Simulation summary

compound; system; functional; remark; result
amorphous In-Ga-Zn oxide (In:Ga:Zn = 5:1:3); "O atom (bonded to 1 Ga and 2 Zn; 3.26 Å from the defect) at an O vacancy holding one H (charge +1; as H on metal; the missing O was bonded to 2 In and 2 Zn; nearest metals Zn at 1.7 Å, In at 2.5 Å, In at 2.7 Å, Zn at 2.8 Å and Ga at 3.1 Å)"; r2SCAN; "not checked against measurements; a learned potential made the glass; includes a lasting rearrangement of the glass; without the cell's charged background, about 0.2 eV higher per unit of positive charge; with the core hole its sign may differ"; "O 1s binding energy shift in the initial-state approximation, relative to the O mean in the pristine film -0.56 eV; O 1s binding energy shift in the initial-state approximation, relative to the same atom without the defect 0.06 eV"
In-Ga-O in the amorphous phase (In:Ga at. ratio 3:1); "O atom (bonded to 2 In and 1 Ga; 2.92 Å from the defect) at an O vacancy holding one H (charge +1; as H on metal; the missing O was bonded to 2 In and 2 Ga; nearest metals Ga at 2.0 Å, In at 2.1 Å, Ga at 2.3 Å, In at 2.7 Å and Ga at 3.3 Å)"; r2SCAN; "not checked against measurements; a learned potential made the glass; without the cell's charged background, about 0.2 eV higher per unit of positive charge; with the core hole its sign may differ"; "O 1s binding energy shift in the initial-state approximation, relative to the O mean in the pristine film -0.09 eV; O 1s binding energy shift in the initial-state approximation, relative to the same atom without the defect 0.08 eV"
amorphous InGaZnO4 with a low mass density of 5.53 g cm⁻³; "O atom (bonded to 2 In and 1 Ga; to 3 In and 1 Ga without the defect; 1.74 Å from the defect) at interstitial H (charge -1; as a hydroxyl; nearest metals Zn at 2.4 Å, In at 2.5 Å, In at 2.5 Å, In at 2.6 Å and Ga at 2.9 Å)"; r2SCAN; "not checked against measurements; a learned potential made the glass; it may ionize in a larger cell; metals trap two of the electrons, and in HSE06 such forms are almost never as stable as charge +1; without the cell's charged background, about 0.2 eV higher per unit of positive charge; with the core hole its sign may differ"; "O 1s binding energy shift in the initial-state approximation, relative to the O mean in the pristine film 0.37 eV; O 1s binding energy shift in the initial-state approximation, relative to the same atom without the defect -0.19 eV"
amorphous multicomponent oxide with In, Ga and Zn cations in a mole ratio of 1:1:2; "O atom (bonded to 1 In and 3 Zn; 2.89 Å from the defect) at interstitial H (charge +1; as a hydroxyl; nearest metals Zn at 2.3 Å, Zn at 2.6 Å, Zn at 2.6 Å, In at 2.7 Å and In at 2.8 Å)"; r2SCAN; "not checked against measurements; a learned potential made the glass; without the cell's charged background, about 0.2 eV higher per unit of positive charge; with the core hole its sign may differ"; "O 1s binding energy shift in the initial-state approximation, relative to the O mean in the pristine film -0.38 eV; O 1s binding energy shift in the initial-state approximation, relative to the same atom without the defect -0.10 eV"
amorphous multicomponent oxide with In, Ga and Zn cations in a mole ratio of 2:1:1; "O atom (bonded to 1 In and 2 Zn; to 1 In and 3 Zn without the defect; 3.56 Å from the defect) at an O vacancy (charge +2; the missing O was bonded to 2 In and 1 Ga; nearest metals In at 2.2 Å, Ga at 2.9 Å, Zn at 3.2 Å, In at 3.4 Å and Ga at 3.8 Å)"; r2SCAN; "not checked against measurements; a learned potential made the glass; without the cell's charged background, about 0.2 eV higher per unit of positive charge; with the core hole its sign may differ"; "O 1s binding energy shift in the initial-state approximation, relative to the O mean in the pristine film -0.01 eV; O 1s binding energy shift in the initial-state approximation, relative to the same atom without the defect 0.03 eV"
In-Ga-O in the amorphous phase (In:Ga at. ratio 1:5); "O atom (bonded to 3 Ga; 2.62 Å from the defect) at an O vacancy (charge 0; the missing O was bonded to 4 Ga; nearest metals Ga at 1.3 Å, Ga at 1.6 Å, Ga at 2.3 Å, Ga at 2.3 Å and Ga at 3.4 Å)"; r2SCAN; "not checked against measurements; a learned potential made the glass; with the core hole its sign may differ"; "O 1s binding energy shift in the initial-state approximation, relative to the O mean in the pristine film -0.25 eV; O 1s binding energy shift in the initial-state approximation, relative to the same atom without the defect 0.45 eV"
amorphous multicomponent oxide with In, Ga and Zn cations in a mole ratio of 3:1:2; "O atom (neighbours Ga at 1.89 Å (which has 4 O), Ga at 1.90 Å (3 O), Zn at 2.05 Å (4 O), Zn at 2.37 Å (4 O); 2.36 Å from the defect) at an O vacancy (charge 0; the missing O was bonded to 1 In, 1 Ga and 2 Zn; nearest metals Ga at 1.7 Å, In at 1.9 Å, Zn at 2.4 Å, Zn at 2.9 Å and Zn at 2.9 Å)"; r2SCAN; "not checked against measurements; a learned potential made the glass; includes a lasting rearrangement of the glass; with the core hole its sign may differ"; "O 1s binding energy shift in the initial-state approximation, relative to the O mean in the pristine film 0.64 eV; O 1s binding energy shift in the initial-state approximation, relative to the same atom without the defect 0.81 eV"
amorphous multicomponent oxide with In, Ga and Zn cations in a mole ratio of 1:2:1; "O atom (bonded to 2 Ga and 1 Zn; 3.22 Å from the defect) at an O vacancy (charge +2; the missing O was bonded to 3 Ga; nearest metals Ga at 2.5 Å, Ga at 2.6 Å, Ga at 2.8 Å, Zn at 3.5 Å and Ga at 3.6 Å)"; r2SCAN; "not checked against measurements; a learned potential made the glass; includes a lasting rearrangement of the glass; without the cell's charged background, about 0.2 eV higher per unit of positive charge; with the core hole its sign may differ"; "O 1s binding energy shift in the initial-state approximation, relative to the O mean in the pristine film 0.45 eV; O 1s binding energy shift in the initial-state approximation, relative to the same atom without the defect 0.30 eV"
amorphous In-Zn oxide (In:Zn = 1:3); "O atom (bonded to 2 In and 2 Zn; 3.16 Å from the defect) at an O vacancy holding one H (charge +1; as H on metal; the missing O was bonded to 1 In and 3 Zn; nearest metals Zn at 1.9 Å, Zn at 1.9 Å, Zn at 2.5 Å, In at 2.7 Å and In at 3.3 Å)"; r2SCAN; "not checked against measurements; a learned potential made the glass; the structure isn't a minimum in HSE06; without the cell's charged background, about 0.2 eV higher per unit of positive charge; with the core hole its sign may differ"; "O 1s binding energy shift in the initial-state approximation, relative to the O mean in the pristine film -0.05 eV; O 1s binding energy shift in the initial-state approximation, relative to the same atom without the defect 0.08 eV"
In-Zn-O in the amorphous phase (In:Zn at. ratio 1:1); "O atom (neighbours Zn at 1.91 Å (which has 4 O), Zn at 1.97 Å (4 O), Zn at 2.07 Å (4 O), In at 2.20 Å (5 O); 2.55 Å from the defect) at interstitial H (charge -1; as H on metal; nearest metals Zn at 1.7 Å, In at 1.8 Å, Zn at 2.5 Å, In at 2.8 Å and Zn at 3.3 Å)"; r2SCAN; "not checked against measurements; a learned potential made the glass; usually not the lowest form at this charge; without the cell's charged background, about 0.2 eV higher per unit of positive charge; with the core hole its sign may differ"; "O 1s binding energy shift in the initial-state approximation, relative to the O mean in the pristine film -0.17 eV; O 1s binding energy shift in the initial-state approximation, relative to the same atom without the defect -0.59 eV"
amorphous In-Ga-Zn oxide (In:Ga:Zn = 1:1:4); "O atom (bonded to 3 Zn; 3.14 Å from the defect) at an O vacancy holding two H (charge 0; as two H on metals; the missing O was bonded to 4 Zn; nearest metals Zn at 1.9 Å, Zn at 2.0 Å, Zn at 2.1 Å, Zn at 2.1 Å and Zn at 3.7 Å)"; r2SCAN; "not checked against measurements; a learned potential made the glass; includes a lasting rearrangement of the glass; with the core hole its sign may differ"; "O 1s binding energy shift in the initial-state approximation, relative to the O mean in the pristine film -0.53 eV; O 1s binding energy shift in the initial-state approximation, relative to the same atom without the defect -0.05 eV"
amorphous multicomponent oxide with In, Ga and Zn cations in a mole ratio of 10:1:1; "O atom (bonded to 2 In and 2 Ga; 3.06 Å from the defect) at interstitial H (charge -1; as a hydroxyl; nearest metals In at 2.6 Å, Ga at 2.6 Å, Ga at 2.8 Å, In at 2.8 Å and In at 3.1 Å)"; r2SCAN; "not checked against measurements; a learned potential made the glass; it may ionize in a larger cell; metals trap two of the electrons, and in HSE06 such forms are almost never as stable as charge +1; includes a lasting rearrangement of the glass; without the cell's charged background, about 0.2 eV higher per unit of positive charge; with the core hole its sign may differ"; "O 1s binding energy shift in the initial-state approximation, relative to the O mean in the pristine film -0.08 eV; O 1s binding energy shift in the initial-state approximation, relative to the same atom without the defect 0.24 eV"
glassy Ga2O3; "O atom (bonded to 3 Ga; 2.64 Å from the defect) at interstitial H (charge +1; as a hydroxyl; nearest metals Ga at 2.4 Å, Ga at 2.4 Å, Ga at 2.7 Å, Ga at 2.7 Å and Ga at 2.7 Å)"; r2SCAN; "not checked against measurements; a learned potential made the glass; without the cell's charged background, about 0.2 eV higher per unit of positive charge; with the core hole its sign may differ"; "O 1s binding energy shift in the initial-state approximation, relative to the O mean in the pristine film 0.42 eV; O 1s binding energy shift in the initial-state approximation, relative to the same atom without the defect 0.21 eV"
amorphous multicomponent oxide with In, Ga and Zn cations in a mole ratio of 4:2:3; "O atom (bonded to 1 In, 1 Ga and 1 Zn; to 2 In, 1 Ga and 1 Zn without the defect; 3.26 Å from the defect) at an O vacancy holding two H (charge 0; as two H on metals; the missing O was bonded to 4 In; nearest metals In at 2.1 Å, In at 2.2 Å, In at 2.6 Å, In at 2.6 Å and In at 3.3 Å)"; r2SCAN; "not checked against measurements; a learned potential made the glass; with the core hole its sign may differ"; "O 1s binding energy shift in the initial-state approximation, relative to the O mean in the pristine film -0.04 eV; O 1s binding energy shift in the initial-state approximation, relative to the same atom without the defect -0.19 eV"
amorphous multicomponent oxide with In, Ga and Zn cations in a mole ratio of 3:1:1; O atom (neighbours Ga at 1.81 Å (which has 4 O), In at 2.08 Å (6 O), In at 2.17 Å (5 O)), quenched structure 4, no defects; r2SCAN; "not checked against measurements; a learned potential made the glass"; O 1s binding energy shift in the initial-state approximation, relative to the O mean in the pristine film -0.21 eV
amorphous multicomponent oxide with In, Ga and Zn cations in a mole ratio of 1:3:2; "O atom (bonded to 2 In and 1 Ga; to 3 In and 1 Ga without the defect; 2.74 Å from the defect) at interstitial H (charge -1; as H on metal; nearest metals Zn at 1.9 Å, In at 1.9 Å, Ga at 2.6 Å, In at 2.8 Å and Zn at 2.8 Å)"; r2SCAN; "not checked against measurements; a learned potential made the glass; usually not the lowest form at this charge; includes a lasting rearrangement of the glass; without the cell's charged background, about 0.2 eV higher per unit of positive charge; with the core hole its sign may differ"; "O 1s binding energy shift in the initial-state approximation, relative to the O mean in the pristine film 0.17 eV; O 1s binding energy shift in the initial-state approximation, relative to the same atom without the defect 0.13 eV"
In-Ga-O in the amorphous phase (In:Ga at. ratio 1:2); "O atom (bonded to 3 Ga; to 4 Ga without the defect; 2.96 Å from the defect) at interstitial H (charge +1; as a hydroxyl; nearest metals Ga at 2.5 Å, Ga at 2.6 Å, In at 2.7 Å, Ga at 2.7 Å and In at 2.9 Å)"; r2SCAN; "not checked against measurements; a learned potential made the glass; includes a lasting rearrangement of the glass; without the cell's charged background, about 0.2 eV higher per unit of positive charge; with the core hole its sign may differ"; "O 1s binding energy shift in the initial-state approximation, relative to the O mean in the pristine film 0.18 eV; O 1s binding energy shift in the initial-state approximation, relative to the same atom without the defect 0.17 eV"
Ga-Zn-O in the amorphous phase (Ga:Zn at. ratio 1:1); "O atom (bonded to 2 Ga and 2 Zn; to 2 Ga and 1 Zn without the defect; 2.60 Å from the defect) at interstitial H (charge -1; as H on metal; nearest metals Zn at 1.6 Å, Zn at 1.9 Å, Ga at 2.2 Å, Ga at 3.0 Å and Ga at 3.1 Å)"; r2SCAN; "not checked against measurements; a learned potential made the glass; usually not the lowest form at this charge; without the cell's charged background, about 0.2 eV higher per unit of positive charge; with the core hole its sign may differ"; "O 1s binding energy shift in the initial-state approximation, relative to the O mean in the pristine film 0.38 eV; O 1s binding energy shift in the initial-state approximation, relative to the same atom without the defect -0.17 eV"
In-Ga-O in the amorphous phase (In:Ga at. ratio 1:1); "O atom (bonded to 3 In and 1 Ga; 3.89 Å from the defect) at an O vacancy holding one H (charge +1; as H on metal; the missing O was bonded to 1 In and 3 Ga; nearest metals Ga at 1.8 Å, In at 2.0 Å, Ga at 2.5 Å, Ga at 2.7 Å and Ga at 3.0 Å)"; r2SCAN; "not checked against measurements; a learned potential made the glass; without the cell's charged background, about 0.2 eV higher per unit of positive charge; with the core hole its sign may differ"; "O 1s binding energy shift in the initial-state approximation, relative to the O mean in the pristine film -0.14 eV; O 1s binding energy shift in the initial-state approximation, relative to the same atom without the defect 0.02 eV"
In-Zn-O in the amorphous phase (In:Zn at. ratio 1:5); "O atom (bonded to 4 Zn; 3.07 Å from the defect) at an O vacancy holding two H (charge 0; as two H on metals; the missing O was bonded to 1 In and 3 Zn; nearest metals Zn at 2.0 Å, Zn at 2.1 Å, In at 2.4 Å, Zn at 2.6 Å and Zn at 2.6 Å)"; r2SCAN; "not checked against measurements; a learned potential made the glass; with the core hole its sign may differ"; "O 1s binding energy shift in the initial-state approximation, relative to the O mean in the pristine film 0.01 eV; O 1s binding energy shift in the initial-state approximation, relative to the same atom without the defect 0.00 eV"
amorphous multicomponent oxide with In, Ga and Zn cations in a mole ratio of 2:1:3; "O atom (bonded to 3 In and 1 Zn; 3.10 Å from the defect) at an O vacancy (charge 0; the missing O was bonded to 1 In, 1 Ga and 2 Zn; nearest metals Ga at 1.7 Å, In at 1.9 Å, Zn at 2.0 Å, Zn at 2.6 Å and Ga at 2.8 Å)"; r2SCAN; "not checked against measurements; a learned potential made the glass; it may ionize in a larger cell; with the core hole its sign may differ"; "O 1s binding energy shift in the initial-state approximation, relative to the O mean in the pristine film -0.18 eV; O 1s binding energy shift in the initial-state approximation, relative to the same atom without the defect -0.05 eV"